At the DFT-PBEsol level, PbNbO3 [I4/m] shows a DOS within ~0.4 eV of EF of 0.280 states/eV per atom.

At the DFT-r2SCAN level, rhombohedral Bi (remark: doubtful) shows a DOS within ~0.4 eV of EF of 0.135 states/eV per atom.

At the DFT-PBE level, Si3C2Ge [Cm] (-2.4% biaxial strain in the (001) plane, other dimensions held) shows a DOS within ~0.4 eV of EF of 0.143 states/eV per atom.

At the r2SCAN+SOC level, ThCoGa4 [Cmcm] shows a DOS within ~0.4 eV of EF of 0.382 states/eV per atom.

At the DFT-r2SCAN level, WTi3O8 [P2/m] (+2.25% shear strain between [010] and [001]) (remark: doubtful) shows a DOS within ~0.4 eV of EF of 0.388 states/eV per atom.

At the DFT-PBE level, HfNb3S8 [Cmmm] shows a DOS within ~0.4 eV of EF of 0.522 states/eV per atom.

At the DFT-PBE level, Y3Ni13B2 [P6/mmm] (+1% biaxial strain in the (0001) plane) shows a DOS within ~0.4 eV of EF of 0.798 states/eV per atom, a spin polarization around the Fermi energy of -15.68 % and a maximum local spin moment of 0.235 Bohr magnetons.

At the DFT-PBEsol level, YCr5Fe7 [Imm2] shows a DOS within ~0.4 eV of EF of 1.185 states/eV per atom, a spin polarization around the Fermi energy of -4.89 % and a maximum local spin moment of 1.627 Bohr magnetons.

According to DFT-PBE, ScBP2 [Cm] has a DOS within ~0.4 eV of EF of 0.224 states/eV per atom.

According to DFT-r2SCAN, TaVCN [P31m] (-0.75% uniaxial strain along [11-20]) has a DOS within ~0.4 eV of EF of 0.600 states/eV per atom, an energy difference ΔE with respect to the unstrained lattice of 0.910 meV/atom and a uniaxial stress (tension positive) of -3.721 GPa.

According to PBE+D3(BJ), LiInI4 [R-3m] has a DOS within ~0.4 eV of EF of 0.653 states/eV per atom.

According to DFT (LDA), TaNbSSe3 [P3m1] (+3% biaxial strain in the (0001) plane, other dimensions held) (remark: doubtful) has a DOS within ~0.4 eV of EF of 0.712 states/eV per atom.

At the DFT-PBE level, Mo2ZrN3 [P-6m2] shows a DOS within ~0.4 eV of EF of 0.541 states/eV per atom and a ΔE relative to the P-3m1 configuration of -0.926 meV/atom.

At the revPBE level, CoNi2Si6 [Cmcm] (remark: doubtful) shows a DOS within ~0.4 eV of EF of 0.146 states/eV per atom.

At the DFT-PBEsol level, TiMo4Cr3N8 [P3m1] (-1.5% biaxial strain in the (0001) plane) shows a DOS within ~0.4 eV of EF of 0.513 states/eV per atom, an energy difference ΔE with respect to the unstrained lattice of 9.534 meV/atom and an avg. in-plane stress (+ = tension) of -11.30 GPa.

According to DFT-r2SCAN, ZrMo3Te8 [Pm] has a DOS within ~0.4 eV of EF of 0.477 states/eV per atom.